DFT results

LAK run on BaRbP (space group P63/mmc) finished: atomic volume = 33.4 Å^3/atom